## SrNiSi(001) surface (No. 198), 9.4-Å-thick slab
HSEsol results
electron work function: 3.15 eV

## NaBa4B3N6 (No. 229), neutral N self-interstitial, calculated in a cell of 28 atoms
evGW@r²SCAN results
theoretical HOMO-LUMO gap: 2.606 eV

## ordered CdS0.5Se0.5 (No. 122)
DFT-PBEsol results
theoretical band gap: 0.72 eV

## Cs2PbCl2At2 (No. 139), neutral Cl-site vacancy, calculated in a cell of 35 atoms
r²SCAN+rVV10 results
M_tot per cell: 1 μ_B
highest spin moment of any atom: 0.143 μ_B

## AgF2(100) surface (No. 140), 8.3-Å-thick slab
HISS+SOC results
remark: doubtful: it includes the strain energy of another functional's geometry
surface energy γ: 0.22 J/m²

## CrSeI (P21/m), sheet, 2 layers
TM results
electron affinity χ: 4.32 eV

## Mo9Pt2Ag (No. 10), Nb-for-Mo substitution (site 2 of 4), sublattice concentration 1/18
DFT (r2SCAN) results
DOS near EF (about ±0.4 eV): 0.773 states/eV per atom

## ordered Sc0.5In0.5N (No. 1)
DFT (LDA) results
theoretical max. energy gap near EF: 1.708 eV
theoretical HOMO-LUMO gap: 1.708 eV

## Cu4NiSi2S7 (No. 1), Cd-for-Cu substitution (site 2 of 2), sublattice concentration 1/8
hybrid DFT (HSE06) results
M_tot per cell: 3 μ_B
highest spin moment of any atom: 1.463 μ_B

## Cu17In2 (No. 166), Pb-for-In substitution, sublattice concentration 1/4
vdW-DF3-opt2 results
DOS near EF (about ±0.4 eV): 0.346 states/eV per atom

## Mo15Co (No. 221)
DFT-PBEsol results
DOS near EF (about ±0.4 eV): 0.810 states/eV per atom
spin polarization ratio near the Fermi energy: -3.81 %
highest spin moment of any atom: 1.299 μ_B

## Cd3HgS4 (P-43m), Cu substituting for Cd, 1 in 12
DFT (r2SCAN) results
lattice parameter a: 5.851 angstrom
⟨d⟩ from the doped site to its 4 NNs: 2.305 angstrom
relative variation of the volume per atom: -2.439 %

## ordered In0.5Ga0.5P0.875As0.125 (No. 8)
hybrid DFT (HSE06) results
theoretical max. energy gap near EF: 1.390 eV
theoretical HOMO-LUMO gap: 1.390 eV

## Pd5HgP (P4/mmm), Au substituting for Hg, 1 in 4
vdW-DF3-opt1 results
DOS near EF (about ±0.4 eV): 0.466 states/eV per atom

## ordered Ge0.3125Si0.6875 (No. 156), neutral Ge-site vacancy (site 2 of 5), Si-rich environment, 64 atoms per supercell
DFT (r2SCAN) results
defect formation energy: 2.87 eV

## MnAsSe, (001) film, about 8 Å thick (on the ordered crystal's own axes)
DFT-PBEsol results
electron work function: 4.87 eV

## CoAl12 (Im-3), (001) surface, 7.4 Å film
DFT (LDA) results
electron work function: 4.18 eV

## SrCa3MgIn3 (R3m)
PET-OMat-S (machine-learned potential) results
formation energy per atom: -0.38 eV per atom

## HfWSi (Pnma), K substituting for Hf, 1 in 8
hybrid DFT (HSE06) results
substitution energy: 5.91 eV

## Ag3In(001) surface (No. 59), 15.3-Å-thick slab
DFT-PBEsol results
DOS near EF (about ±0.2 eV): 0.265 states/eV per atom

## Cu2SiSSe2 (No. 36), In-for-Si substitution, sublattice concentration 1/6
DFT (r2SCAN) results
theoretical max. energy gap near EF: 0.998 eV
theoretical HOMO-LUMO gap: 0.000 eV

## Fe13Ge3 (Pm-3m), Zn substituting for Ge, 1 in 6
MACE-MPA-0 (machine-learned potential) results
substitution energy: 0.64 eV

## NbPd2 (No. 71), Mn-for-Pd substitution, with 25% manganese
hybrid DFT (HSE06) results
DOS near EF (about ±0.4 eV): 0.496 states/eV per atom
spin polarization ratio near the Fermi energy: -10.59 %
M_tot per cell: 3.824 μ_B
highest spin moment of any atom: 4.292 μ_B

## FeNi6 (No. 139)
DFT-PBEsol results
transverse wave speed cT in a polycrystalline solid: 3.397 km s⁻¹
θD^el: 515.7 K

## L21 HfNi2Al, neutral Al antisite on the Ni site, calculated in a cell of 32 atoms
hybrid DFT (HSE06) results
DOS near EF (about ±0.4 eV): 0.465 states/eV per atom

## La4AgZn2Al (No. 166), Ga-for-Al substitution, sublattice concentration 1/4
DFT-PBEsol results
substitution energy: -0.48 eV

## Hf2TaPt9 (P4/mmm), Zr substituting for Hf, 1 in 4
DFT (r2SCAN) results
DOS near EF (about ±0.4 eV): 0.602 states/eV per atom

## In2GaAsSb2 (No. 119), Zn-for-In substitution, sublattice concentration 1/10
DFT (r2SCAN) results
remark: doubtful
substitution energy: 0.46 eV

## CoAg(11-20) surface (No. 156), 6.7-Å-thick slab
DFT-PBEsol results
net magnetic moment μ: 0.88 μ_B/atom

## CoNiCu2 (R3m), (11-20) surface, 3.7 Å film
DFT (r2SCAN) results
surface energy γ: 2.16 J/m²

## CaMgSb2(100) surface (No. 59), 10.9-Å-thick slab
DFT (r2SCAN) results
avg. NN distance rNN: 2.965 angstrom
film thickness (nucleus to nucleus): 9.160 angstrom
separation of the closest pair of atoms: 2.702 angstrom

## LaIrGe (No. 198)
MS-PBEl results
remark: doubtful: it includes the strain energy of another functional's geometry
formation energy per atom: -0.86 eV per atom